orthorhombic intermetallic AuCuGaAl (Cmme, No. 67) was studied in DFT (r2SCAN), where its density equals 9.374 g/cm³, its mean distance to the nearest neighbour equals 2.531 Å, its lattice constant a equals 5.066 Å, its lattice constant b equals 7.395 Å, its lattice constant c equals 6.756 Å and its mean distance from the Au site to its 14 nearest neighbours equals 2.994 Å.

In experiments on unstrained HgNi (AuCu (L1_0) type, P4/mmm), the density is 15.4 g/cm³ (X-ray density, X-ray diffraction). Within DFT (r2SCAN), HgNi (Pm-3m) (-2.25% biaxial strain in the (001) plane) is found to have a density of 14.31 g/cm³, a mean distance to the nearest neighbour of 2.696 Å, a shortest distance from Hg to its first shell of neighbours of 2.696 Å, a longest distance from Hg to its first shell of neighbours of 2.696 Å and a strain normal to the (001) plane of 4.628 %.

Within DFT (r2SCAN), orthorhombic intermetallic TaFe3Ni2 (Fmm2, No. 42) is found to have a density of 10.11 g/cm³, a mean distance to the nearest neighbour of 2.411 Å, a lattice constant a of 4.696 Å, a lattice constant b of 8.136 Å, a lattice constant c of 8.013 Å and a mean distance from the Fe site to its 15 nearest neighbours of 2.794 Å.

orthorhombic intermetallic Mn2InGa2 (Cmmm, No. 65) was studied in DFT-PBEsol (remark: not the ground state), where its density equals 7.942 g/cm³, its mean distance to the nearest neighbour equals 2.595 Å, its lattice constant a equals 3.843 Å, its lattice constant b equals 14.36 Å, its lattice constant c equals 2.759 Å and its mean distance from the Ga site to its 2 nearest neighbours equals 2.517 Å.

Within DFT (r2SCAN), tetragonal lanthanum cobalt phosphide (LaCoP) (I41md, No. 109) (remark: doubtful: a missing or small moment may come from starting with too little spin, or none) is found to have a density of 6.734 g/cm³, a mean distance to the nearest neighbour of 2.524 Å, a lattice constant a of 4.075 Å, a lattice constant c of 13.59 Å and a mean distance from the Co site to its 3 nearest neighbours of 2.310 Å.

Within hybrid DFT (HSE06), cubic thallium sodium iridium fluoride (Tl2NaIrF6) (Fm-3m, No. 225) is found to have a density of 7.627 g/cm³, a mean distance to the nearest neighbour of 2.254 Å, a lattice constant a of 8.630 Å and a mean distance from the Tl site to its 12 nearest neighbours of 3.054 Å.

tetragonal intermetallic MnCo2Pd (P4mm, No. 99) was studied in DFT-PBEsol, where its density equals 9.455 g/cm³, its mean distance to the nearest neighbour equals 2.471 Å, its lattice constant a equals 2.699 Å, its lattice constant c equals 6.734 Å and its mean distance from the Mn site to its 12 nearest neighbours equals 2.630 Å.

Within DFT (r2SCAN), trigonal ordered CdS0.75Te0.25 (P3m1, No. 156) is found to have a density of 5.057 g/cm³, a mean distance to the nearest neighbour of 2.577 Å, a lattice constant a of 4.274 Å, a lattice constant c of 13.98 Å and a mean distance from the Cd site to its 4 nearest neighbours of 2.624 Å.

SiTe (Fm-3m) was studied in r²SCAN+rVV10, where its density equals 5.412 g/cm³, its mean distance to the nearest neighbour equals 2.880 Å, its lattice constant a equals 5.760 Å and its shortest distance from Si to another atom equals 2.880 Å.

Within DFT (r2SCAN), CsCl-type MnPd ((001) in-plane biaxial strain of -2.4%) (remark: not the ground state) is found to have a density of 8.860 g/cm³, a mean distance to the nearest neighbour of 2.702 Å, a shortest distance from Pd to its first shell of neighbours of 2.702 Å, a longest distance from Pd to its first shell of neighbours of 2.702 Å and a strain normal to the (001) plane of 5.466 %.

Within DFT (r2SCAN), orthorhombic hafnium titanium silicide (HfTiSi) (Ima2, No. 46) is found to have a density of 8.260 g/cm³, a mean distance to the nearest neighbour of 2.643 Å, a lattice constant a of 5.054 Å, a lattice constant b of 6.375 Å, a lattice constant c of 6.350 Å and a shortest distance from Ti to another atom of 2.685 Å.

tetragonal ordered InP0.8Sb0.2 (I-4, No. 82) was studied in DFT (r2SCAN), where its density equals 4.967 g/cm³, its mean distance to the nearest neighbour equals 2.585 Å, its lattice constant a equals 9.530 Å, its lattice constant c equals 6.036 Å and its mean distance from the P site to its 4 nearest neighbours equals 2.571 Å.

In the lab, AlN (Fm-3m) shows a = 4.04 Å (rocksalt). In the lab, AlN (P63mc) shows a density of 3.3 g/cm³ (ceramic, AlN > 97%). Within DFT (r2SCAN), B1 aluminum nitride is found to have a density of 4.135 g/cm³, a mean distance to the nearest neighbour of 2.019 Å, a lattice constant a of 4.038 Å and a shortest distance from Al to another atom of 2.019 Å.

tetragonal ordered Sn0.75Si0.25 (P-4m2, No. 115) was studied in DFT (r2SCAN), where its density equals 5.130 g/cm³, its mean distance to the nearest neighbour equals 2.687 Å, its mean distance from Si to its 4 nearest neighbours equals 2.650 Å and its mean distance from Sn to its 4 nearest neighbours equals 2.751 Å.

As measured, GeO2 (amorphous) has a density of 3.64 g/cm³. pyrite-type germanium dioxide was studied in hybrid DFT (HSE06), where its density equals 6.777 g/cm³, its mean distance to the nearest neighbour equals 1.913 Å, its lattice constant a equals 4.681 Å and its mean distance from Ge to its 6 nearest neighbours equals 1.913 Å.

rhombohedral B2NSb (R3m, No. 160) was studied in DFT-PBEsol, where its density equals 5.508 g/cm³, its mean distance to the nearest neighbour equals 1.784 Å, its lattice constant a equals 3.235 Å, its lattice constant c equals 31.40 Å and its mean distance from the Sb site to its 4 nearest neighbours equals 2.153 Å.

MgLa2TiO6 (R-3) was studied in DFT-PBEsol, where its density equals 6.191 g/cm³, its mean distance to the nearest neighbour equals 2.044 Å, its lattice constant a equals 5.569 Å, its lattice constant c equals 13.36 Å and its mean distance from the Mg site to its 6 nearest neighbours equals 2.046 Å.

rhombohedral SrTeSO6 (R3, No. 146) was studied in HSE06+D3, where its density equals 2.847 g/cm³, its mean distance to the nearest neighbour equals 1.714 Å, its lattice constant a equals 6.178 Å, its lattice constant c equals 18.18 Å, its mean distance from S to its 3 nearest neighbours equals 1.443 Å and its mean distance from Te to its 3 nearest neighbours equals 1.801 Å.

tetragonal ordered PtSe0.75S0.25 (I-42m, No. 121) was studied in DFT (r2SCAN), where its density equals 10.43 g/cm³, its mean distance to the nearest neighbour equals 2.385 Å, its lattice constant a equals 5.127 Å, its lattice constant c equals 12.72 Å, its mean distance from S to its 4 nearest neighbours equals 2.361 Å and its mean distance from Se to its 4 nearest neighbours equals 2.428 Å.

Within DFT (r2SCAN), rhombohedral lutetium rhodium hydride (LuRhH6) (R-3m, No. 166) is found to have a density of 7.506 g/cm³, a mean distance to the nearest neighbour of 1.721 Å, a lattice constant a of 4.336 Å, a lattice constant c of 11.58 Å and a mean distance from the Lu site to its 12 nearest neighbours of 2.387 Å.

monoclinic ordered HgS0.25Te0.75 (Cm, No. 8) was studied in DFT (r2SCAN), where its density equals 7.644 g/cm³, its mean distance to the nearest neighbour equals 2.709 Å, its lattice constant a equals 16.79 Å, its lattice constant b equals 4.546 Å, its lattice constant c equals 7.820 Å and its β of the conventional cell equals 117.6 °.

Hg3Te2F2 (I213) was studied in DFT (r2SCAN), where its density equals 8.238 g/cm³, its mean distance to the nearest neighbour equals 2.628 Å, its lattice constant a equals 8.969 Å and its mean distance from the F site to its 3 nearest neighbours equals 2.606 Å.

Within rVV10, Sr2KTl3O4 (Cm) is found to have a density of 6.934 g/cm³, a mean distance to the nearest neighbour of 2.540 Å, a lattice constant a of 18.53 Å, a lattice constant b of 3.685 Å, a lattice constant c of 6.315 Å and a β of the conventional cell of 98.01 °.

Within DFT-PBEsol, orthorhombic ordered Na2Se0.5S0.5 (Pmmn, No. 59) (superlattice with a 2 + 2 repeat) is found to have a density of 2.317 g/cm³, a mean distance to the nearest neighbour of 2.832 Å, a lattice constant a of 4.689 Å, a lattice constant b of 6.629 Å, a lattice constant c of 9.361 Å and a mean distance from S to its 8 nearest neighbours of 2.836 Å.

Within DFT (r2SCAN), cubic intermetallic TiCuPtAl (F-43m, No. 216) is found to have a density of 9.697 g/cm³, a mean distance to the nearest neighbour of 2.647 Å, a lattice constant a of 6.113 Å and a mean distance from the Cu site to its 12 nearest neighbours of 2.783 Å.

zinc-blende Si0.5Ge0.5 ((110) in-plane biaxial strain of +1.2%) was studied in DFT (r2SCAN), where its density equals 3.852 g/cm³, its mean distance to the nearest neighbour equals 2.409 Å, its shortest distance from Ge to its first shell of neighbours equals 2.409 Å, its longest distance from Ge to its first shell of neighbours equals 2.423 Å and its strain normal to the (110) plane equals -0.478 %.

rhombohedral ordered Cs1.5Li1.5Bi (R-3m, No. 166) was studied in hybrid DFT (HSE06), where its density equals 4.162 g/cm³, its mean distance to the nearest neighbour equals 3.235 Å, its lattice constant a equals 6.882 Å, its lattice constant c equals 24.44 Å and its mean distance from the Bi site to its 3 nearest neighbours equals 2.752 Å.

orthorhombic bismuth molybdenum nitride (BiMoN3) (Cmcm, No. 63) was studied in hybrid DFT (HSE06), where its density equals 7.954 g/cm³, its mean distance to the nearest neighbour equals 1.913 Å, its lattice constant a equals 3.504 Å, its lattice constant b equals 13.46 Å, its lattice constant c equals 6.145 Å and its mean distance from the Bi site to its 7 nearest neighbours equals 2.544 Å.

cubic barium hafnium platinum oxide (Ba2HfPtO6) (Fm-3m, No. 225) was studied in DFT (r2SCAN), where its density equals 9.007 g/cm³, its mean distance to the nearest neighbour equals 2.204 Å, its lattice constant a equals 8.187 Å and its mean distance from the Hf site to its 6 nearest neighbours equals 2.068 Å.

monoclinic magnesium zirconium titanium oxide (Mg2ZrTi3O10) (Cm, No. 8) was studied in hybrid DFT (HSE06), where its density equals 3.899 g/cm³, its mean distance to the nearest neighbour equals 1.909 Å, its lattice constant a equals 9.869 Å, its lattice constant b equals 3.790 Å, its lattice constant c equals 10.10 Å and its β of the conventional cell equals 91.17 °.

Zn5S2Se3 (R-3m) was studied in DFT (r2SCAN), where its density equals 5.878 g/cm³, its mean distance to the nearest neighbour equals 2.596 Å, its lattice constant a equals 3.684 Å, its lattice constant c equals 45.28 Å and its mean distance from the Zn site to its 6 nearest neighbours equals 2.609 Å.

Experiment gives CdS (F-43m) a density of 4.82 g/cm³ (cubic) and a = 5.83 Å (zincblende, 300 K). Within DFT (r2SCAN), zinc-blende cadmium sulfide is found to have a density of 4.725 g/cm³, a mean distance to the nearest neighbour of 2.545 Å, a lattice constant a of 5.878 Å and a mean distance from the Cd site to its 4 nearest neighbours of 2.545 Å.